Formula & Symmetry & System & Method & Remark & Result \\
\hline
the reaction HCOOH* → COOH* + H* on Ru(10-15) precovered with 1.2 dmbd per nm² & - & 1.69 nm² cell, dmbd: 2,3-dimethylbutadiene & harmonic transition-state theory on rev-vdW-DF2 & this method missed its lab check on clean surfaces' barriers; an adsorbed state may be short-lived & log10 of the forward rate constant in s⁻¹ (200 °C) 8.6; log10 of the forward rate constant in s⁻¹ (300 °C) 9.4; log10 of the forward rate constant in s⁻¹ (400 °C) 9.9 \\
aqueous cleavage of the Hf-O bond of Hf(OH)3-OAl(OH)2(H2O) (a cluster model of doped or mixed HfO2) by F⁻ & - & 3 further explicit waters, etchant at 1 mol/L, a path on which the metal first binds the new group & ωB97M-V/SMD//B3LYP-D4 & this method missed its lab check; the metal has fewer neighbors than in many solids, so may react far more easily than its film; the metal may hold too few waters; ωB97M-V's barriers on metals are below measured ones; forms with a further bridge, which can be much lower, were left out & gas-phase electronic part of the Gibbs energy barrier at 25 °C 26.4 kJ/mol; continuum solvation part of the Gibbs energy barrier at 25 °C 5.2 kJ/mol; zero-point part of the Gibbs energy barrier at 25 °C 9.4 kJ/mol; thermal enthalpy part of the Gibbs energy barrier at 25 °C -6.6 kJ/mol; entropic (-TΔS) part of the Gibbs energy barrier at 25 °C 15.0 kJ/mol \\
amorphous In-Zn oxide (In:Zn = 1:3) & - & O atom (bonded to 2 In and 2 Zn; 3.69 Å from the defect) at interstitial H (charge +1; as a hydroxyl; nearest metals Zn at 2.4 Å, Zn at 2.5 Å, In at 2.6 Å, In at 2.7 Å and In at 2.7 Å) & DFT-r2SCAN & not checked against measurements; a learned potential made the glass; without the cell's charged background, about 0.2 eV higher per unit of positive charge; with the core hole its sign may differ & initial-state O 1s binding-energy shift (relative to its element's mean in the defect-free film) -0.01 eV; initial-state O 1s binding-energy shift (relative to the same atom without the defect) 0.24 eV \\
the aqueous cleavage of the Al-N bond of Al(NH2)2(NH3)-NHAl(NH2)2(NH3) (a cluster model of AlN) by HF & - & 3 further explicit waters, etchant at 1 mol/L, a path on which the metal first binds the new group & ωB97M-V/SMD//B3LYP-D4 & this method missed its lab check; the metal has fewer neighbors than in many solids, so may react far more easily than its film; the metal may hold too few waters; ωB97M-V's barriers on metals are below measured ones; forms with a further bridge, which can be much lower, were left out & Gibbs energy barrier at 25 °C (largest rise from the reactants or any minimum reached first) 45.7 kJ/mol; log10 of the Eyring rate per bond in s⁻¹ (25 °C, 1 mol/L of etchant) 4.8 \\
rhombohedral YOF & R-3m & Cr atom occupying an Y lattice site & DFT-HSE06 & a charge may not be stable; the carriers may be the host's own; this method missed its lab check & lowest stable charge -3 e \\
zincblende GaAs & F-43m & Ru atom occupying a Ga lattice site, in its lowest form at each charge & DFT-HSE06 & the spin is unsure & lowest principal value of the elastic dipole (positive if it expands the crystal) (charge -1, Fermi level at the valence band top) -5.2 eV; middle principal value of the elastic dipole (positive if it expands the crystal) (charge -1, Fermi level at the valence band top) 1.4 eV; highest principal value of the elastic dipole (positive if it expands the crystal) (charge -1, Fermi level at the valence band top) 1.4 eV \\
clean InN(000-1)-2×2 with In adatoms & - & reaction GaCl3(g) → GaCl2* + Cl* (dissociative adsorption; GaCl2 goes to the In adatom and Cl to the N rest atom) at an adatom and the nearest rest atom (bare In and bare N), 1.30 nm² cell & rev-vdW-DF2//r²SCAN+rVV10 & r2SCAN+rVV10 missed its lab check on barriers; a higher saddle may lie on the way; a spin crossing wasn't calculated & activation barrier (from the adsorbed state) 3.36 eV; transition-state energy (relative to the separated reactants) -0.34 eV; reverse barrier 0.60 eV \\
4H-SiC & P63mc & C on Si's site next to F on C's site, 4H polytype, charge 0, spin 1/2, on the hexagonal site of Si and the quasi-cubic site of C, about Cs symmetry, nucleus: Si with 4 C at 1.89 to 1.93 Å, 3.02 Å from the atom with the most spin, mean of 2 alike & DD-PBE0 on HSE06 geometries & the isotropic part lacks core polarization & isotropic ²⁹Si hyperfine coupling a -21.1 MHz; axial ²⁹Si hyperfine coupling b (A∥ = a + 2b) -1.60 MHz \\
the intermediate in the aqueous cleavage of the Ge-O bond of GeH3-OH by acid hydrolysis with H3O⁺ & - & 3 further explicit waters, etchant at 1 mol/L, associative path; at this point: adduct & ωB97M-V/SMD//B3LYP-D4 & - & Ge-O Wiberg bond order (bond to the leaving group) 0.35; intrinsic atomic orbital charge on the central Ge 0.79 e; intrinsic atomic orbital charge on the leaving O -0.70 e \\
clean hexagonal La$_{2}$O$_{3}$(0001) surface & - & reaction La(CH3COO)* + CH3COOH(g) → La(CH3COO)2* + H* (on O) at a top La atom (originally bonded to 6 O), 1.20 nm² cell & RPBE//r²SCAN+rVV10 & not checked against measurements & reaction energy of the ligand's uptake -0.83 eV \\
HNMe2 adsorbed on hydroxylated α-Al2O3(1-102), with 4.1 terminal OH and 4.1 bridging OH per nm² & - & coverage 0.82 per nm², intact & r²SCAN+rVV10 & not checked against measurements & adsorption energy (negative if bound) -1.64 eV \\
monoclinic ZrO$_{2}$ & - & complex formed by an Y atom occupying a Zr lattice site and a Si atom occupying a Zr lattice site, charge 0, spin 1/2, about C1 symmetry, nucleus: Si with 4 O at 1.63 to 1.69 Å, part of the defect, 3.23 Å from the atom with the most spin & DD-PBE0 on HSE06 geometries & a lower, rearranged state exists; the isotropic part lacks core polarization & isotropic ²⁹Si hyperfine coupling a 0.75 MHz; axial ²⁹Si hyperfine coupling b (A∥ = a + 2b) -0.28 MHz \\
Co(0001) (clean surface) & - & adsorbed product of the step WCl5 → WCl4* + Cl*, coverage 1.19 per nm² & r²SCAN on r²SCAN+rVV10 geometries & the program warned about the relaxation's electronic state; the product may have lower forms & work function with the adsorbate 5.18 eV \\
adsorbed CH$_{3}$O on the rhodium (111) surface already bearing 1.9 methylcyclopentadienyl groups per square nanometer & - & 1.57 nm² cell & RPBE//rev-vdW-DF2 & the same calculation in rev-vdW-DF2 missed its lab check on clean surfaces; the clean surface's cell may differ in width & change in adsorption energy from the clean surface (positive if weaker) 0.18 eV \\
a free-standing (011) film of 5 cation layers cut from polar orthorhombic (Pmn21) HfO2 & - & indexed on a 3.4 × 5.1 × 3.8 Å cell, with 2 × (O replaced by 2 F) on each face per 43 Å² cell, faces named by its polarization as cut & r²SCAN on r²SCAN+rVV10 geometries & not checked against measurements; the film left that phase as it relaxed, and what it became depends on the search & excess energy per surface area (mean of both faces, relative to the crystal and free HF and H2O at 0 K) -0.483 J/m²; energy relative to the bulk monoclinic (P21/c) phase and free HF and H2O at 0 K -6.0 meV per cation; vacuum level at the polarization's positive face minus that at its negative face 0.00 eV \\
wurtzite GaN & P6$_{3}$mc & complex formed by a Mg atom occupying a Ga lattice site and an As atom occupying a N lattice site, in its lowest form at each charge & DFT-HSE06 & the pair may not be bound; not checked against measurements & transition level above valence band (0/-1) 1.32 eV; pressure coefficient of the transition level's height above the valence band (0/-1) 4 meV/GPa; pressure coefficient of the transition level's depth below the conduction band (0/-1) 34 meV/GPa \\
diamond cubic Si & - & complex formed by a substitutional C atom and a substitutional Bi atom, net spin 1 μB at charge 0 and 0 μB at charge -1 & DFT-HSE06 & - & transition level above valence band (0/-1) 1.02 eV; transition level below conduction band (0/-1) 0.12 eV \\
Al(111) (clean surface) & - & N atom (in C2H6N; bonded to 2 C, and to Al of the surface) of reacted Sn(NMe2)4 (split into C6H18N3Sn (on Al) and C2H6N (on Al)), coverage 0.91 per nm² & RPBE ΔSCF on r²SCAN+rVV10 geometries & not checked against measurements; other products may be lower & core-level N 1s binding-energy shift (relative to N bonded to 2 C and Sn in gaseous Sn(NMe2)4, after adding the adsorbate-free surface's work function) -1.80 eV \\
amorphous SiO2 with 4.1 OH per nm² & - & adsorbed product of the step O-SiH2(NEt2)* → O-SiH2(NHEt)* + CH2=CH2 (earlier: SiH2(NEt2)2 binds at O-H and loses NEt2 as HNEt2), coverage 0.69 per nm² & r²SCAN on r²SCAN+rVV10 geometries & one small patch, and a learned potential made the glass; the surface is metastable, as it has a lower form; the product may have lower forms & shift of the vacuum level by the adsorbate (relative to the adsorbate-free surface) 0.17 eV \\
amorphous In-Ga-Zn oxide (In:Ga:Zn = 4:1:1) & - & Ga atom (bonded to 5 O; 3.70 Å from the defect) at an O vacancy (charge +2; the missing O was bonded to 4 In; nearest metals In at 2.2 Å, In at 2.4 Å, In at 2.5 Å, In at 2.7 Å and In at 3.6 Å) & LAK on r²SCAN geometries & such values missed their lab check; a learned potential made the glass & quadrupole coupling C_Q of ⁷¹Ga 11.7 MHz \\
a-InGaZnO$_{4}$ at a low density of 5.53 g/cm³ & - & In atom (neighbours O at 2.01, 2.11, 2.16, 2.17 and 2.22 Å; nearest metal Ga at 2.93 Å; 5.87 Å from the defect) at an O vacancy holding one H (charge 0; as H on metal; the missing O was bonded to 1 In, 1 Ga and 1 Zn; nearest metals Ga at 1.7 Å, Zn at 2.2 Å, In at 2.3 Å, Ga at 2.8 Å and Ga at 3.3 Å) & DFT-r2SCAN & a learned potential made the glass; it may ionize in a larger cell; this form is never the stable one in HSE06 & net s spin on the atom (in its PAW sphere) 0.007 electrons; net p spin on the atom (in its PAW sphere) 0.002 electrons; net d spin on the atom (in its PAW sphere) 0.001 electrons \\
(Li, Zr)-codoped w-GaN with Li on 8.33% and Zr on 16.7% of cation sites & - & stress-free, one quasi-random Ga36Zr8Li4N48 cell & DFT-r2SCAN & not checked against measurements & electromechanical coupling kt² 8.4 % \\
antiparallel bilayer of GaSe-type InS on SnSe2 in AbC CbbC stacking & - & sites lettered from the bottom, anions in capitals, strained to a common lattice & optB86b-vdW & not checked against measurements & electrostatic potential step (vacuum above minus below) 25.2 mV \\
Cu(111) (clean surface) & - & O atom (in C4CoO4; bonded to C; O-C 1.14 Å; one of 2 alike) of reacted Co2(CO)8 (split into 2 × C4CoO4 (on Cu)), coverage 1.14 per nm² & RPBE ΔSCF on r²SCAN+rVV10 geometries & its lab check passed, but had no case like this; other products may be lower; a charge-transfer final state, so the main line may lie higher & core-level O 1s binding energy (from the Fermi level, calibrated to one measured line) 533.10 eV \\
clean C54-TiSi$_{2}$(001) & - & surface Ti atom (bonded to H and 7 Si, and to Si of the adsorbate; 0.1 Å above the adsorbate-free surface's top heavy atom) beside intact adsorbed SiH3Cl, coverage 0.64 per nm² & PBEsol ΔSCF on r²SCAN+rVV10 geometries & its lab check passed, but had no case like this; the thin slab distorts; the surface is metastable, as it has a lower form; its calibration, in a metal, may not carry over; at best metastable, as a reacted form is lower & core-level Ti 2p3/2 binding energy (from the Fermi level, calibrated to one measured line) 453.83 eV \\
V2AlC & P63/mmc & Nb migration by the interstitial mechanism & RPBE on r²SCAN geometries & not checked against measurements & migration barrier (within the (001) plane) 1.34 eV; upper bound on the migration barrier (in all three dimensions) 4.65 eV; solution energy at the highest saddle (against bulk Nb) 5.33 eV \\
diamond (C) & - & substitutional Ru atom, charge +1, spin 1/2, about D2d symmetry & r²SCAN on HSE06 geometries & not a gapped ground state in this method & net spin on all the C atoms 0.56 electrons; net spin on all the Ru atoms 0.44 electrons \\
the reaction MoH2(EtCp)2* → MoH2(EtCp)* + (EtCp)* on Mo(110) precovered with 9.1 CO per nm² & - & 1.75 nm² cell & harmonic transition-state theory on optB88-vdW//rev-vdW-DF2 & the same calculation in rev-vdW-DF2 missed its lab check on clean surfaces' barriers; an adsorbate's ring lies on the surface, and has nearly left its metal; an adsorbed state may be short-lived; the barrier may be far too high, as the path may not begin at the reactant's lowest pose; the barrier may be far too high, as the top wasn't joined to the reactant; no saddle, as the path falls straight to the products; may be too fast, as any rise to the separated fragments isn't counted & log10 of the forward rate constant in s⁻¹ (200 °C) 2.6; log10 of the forward rate constant in s⁻¹ (300 °C) 4.3; log10 of the forward rate constant in s⁻¹ (400 °C) 5.5 \\
amorphous In-Ga-Zn-O (In:Ga:Zn = 5:1:6) & - & Zn atom (bonded to 4 O and 1 H; to 4 O without the defect; 2.23 Å from the defect) at interstitial H (charge -1; as H on metal; nearest metals Zn at 1.7 Å, In at 1.9 Å, Zn at 2.2 Å, Zn at 3.3 Å and In at 3.5 Å) & DFT-r2SCAN & such values missed their lab check; a learned potential made the glass; usually not the lowest form at this charge & quadrupole coupling C_Q of ⁶⁷Zn 29.4 MHz; field-gradient asymmetry η 0.56 \\
wurtzite AlN & - & complex formed by a Si atom occupying an Al lattice site and a Ca atom occupying an Al lattice site, charge 0, C1 symmetry & PBEsol at r²SCAN's lattice & - & mean distance from Si to 2 N neighbours (for the defect's Si) 1.746 Å \\
wz-CdS (P6_3mc) with 1.39% Cl substitution on the S sublattice, 2.8×10²⁰ cm⁻³ & - & periodic array of neutral dopants, at the undoped r2SCAN+rVV10 lattice, no spin-orbit coupling & LAK on r²SCAN geometries & the same calculation in HSE06 missed its lab check & theoretical change in the band gap on doping (between the host-like band edges) -0.017 eV \\
cobalt silicide CoSi & P2$_{1}$3 & Co randomly substituted for Si, 3.1 per 100 lattice sites, or 6% of the Si sites, begun with parallel moments & DFT-PBEsol & - & shortest distance from Si to the nearest Si 2.61 Å; shortest distance from Si to the nearest Co 2.21 Å; shortest distance from Co to the nearest Co 2.33 Å \\